First-principles data

| Crystal | Space group | Theory | Result |
|---|---|---|---|
| Ca2Pt2GaGe3 | Cm | DFT-r2SCAN | Ca 3d PDOS at E_F (states/eV/Ca atom) 0.25; Pt 5d PDOS at E_F (states/eV/Pt atom) 0.23; Ga 4s PDOS at E_F (states/eV/Ga atom) 0.11; Ga 4p PDOS at E_F (states/eV/Ga atom) 0.28; Ge 4s PDOS at E_F (states/eV/Ge atom) 0.079; Ge 4p PDOS at E_F (states/eV/Ge atom) 0.32 |
| Ag4Zn2Al5 | C2/m | DFT-r2SCAN | minimum Ag–Al interatomic distance 2.64 Å; minimum Zn–Al interatomic distance 2.69 Å |
| C18H20CuN6O10 | P-1 | r²SCAN+rVV10 shifted to the HSE06 gap | refractive index at 589 nm at 34° to the c axis 1.55; 589 nm refractive index along an indicatrix axis inclined at 57° to b 1.71; 589 nm refractive index along an indicatrix axis inclined at 33° to b 1.87 |
| Ba4PbSe5 | I4 | r²SCAN shifted to the HSE06 gap with spin–orbit coupling | refractive index for 589 nm light polarised normal to the c axis 2.61; n_c(589 nm) 2.69 |
| CsAc(SO4)2 | P21/m | DFT-r2SCAN | calculated minimum direct energy gap 6.52 eV; calculated E_gap with SO coupling 6.45 eV |
| BaTaF7 | P2_1/c | DFT-r2SCAN | n(Ba 5p) per atom summed over filled states 5.9; occupied Ba 5p band center relative to the valence band maximum -8.76 eV; n(Ta 5d) per atom summed over filled states 2.0; occupied Ta 5d band center relative to the valence band maximum -4.38 eV; n(F 2p) per atom summed over filled states 5.6; occupied F 2p band center relative to the valence band maximum -2.66 eV |
| C36H28CuN2O2 | P-1 | r²SCAN+rVV10 | n(C 2p) per atom summed over filled states 2.8; occupied C 2p band center relative to the valence band maximum -5.33 eV; n(O 2p) per atom summed over filled states 4.7; occupied O 2p band center relative to the valence band maximum -4.46 eV |
| VPd6Cd | P4/mmm | DFT-r2SCAN | density of states at the Fermi level 0.62 per eV per atom |
| Ag8AlSn2 | P-1 | DFT-r2SCAN | single-crystal elastic constant C24 -5.7 GPa; single-crystal elastic constant C25 1.5 GPa; single-crystal elastic constant C26 2.0 GPa; single-crystal elastic constant C34 5.2 GPa; single-crystal elastic constant C35 -3.7 GPa; single-crystal elastic constant C36 7.6 GPa |
| PuSn2 | I41/amd | DFT-r2SCAN | n(Pu 6d) per atom summed over filled states 2.6; occupied Pu 6d band centre relative to E_F -3.06 eV; n(Pu 5f) per atom summed over filled states 5.5; occupied Pu 5f band centre relative to E_F -0.89 eV; n(Sn 5s) per atom summed over filled states 1.3; occupied Sn 5s band centre relative to E_F -7.09 eV |
| NiPdPtGa | F-43m | DFT-r2SCAN | real dielectric function ε_1(633 nm) -0.22; imaginary part of the relative permittivity at 633 nm 13 |
| C7H19Cl2N3OPtS | Cc | r²SCAN+rVV10 | minimum N–H interatomic distance 1.02 Å; minimum H–C interatomic distance 1.09 Å; minimum N–C interatomic distance 1.32 Å; minimum O–S interatomic distance 1.47 Å; minimum N–Pt interatomic distance 2.01 Å; minimum Pt–Cl interatomic distance 2.34 Å |